First-principles data

According to r²SCAN, MgLaCuP2 [P3m1] (-1.6% biaxial strain in the (11-20) plane) has a volume of 20.2 Å³ per atom.

At the GGA-PBEsol level, Cd3 Mg2 Se1 Te4 [R3m] (ε_biax = +2.4% in the (10-10) plane) shows a volume of 33.2 Å³ per atom.